Calculated properties

When AsBaIn [P3m1] is calculated with r²SCAN+rVV10 shifted to the HSE06 gap, the refractive index at 589 nm (E ⊥ c) is 3.91 and the real part of the refractive index for E ∥ c at 589 nm is 3.31.